Simulation summary

crystal & space group & method & remark & result \\
\hline
CoSnGe & F-43m, #216 & r2SCAN, from the optical spectrum & - & free-carrier plasma energy 5.23 eV \\
Tm3NiSi3 & C2/m, #12 & r2SCAN & 4f moments left out & total magnetic moment per atom 0.00 μ_B/atom \\
AgCuZnSiTe4 & I-4 & r2SCAN & - & density 5.72 g/cc; E_hull (compound itself excluded from the hull) 0 meV per atom; cohesive energy per atom 2.98 eV atom⁻¹ \\
AsHS2 & Pna21, #33 & PBEsol & - & compression modulus 14 GPa \\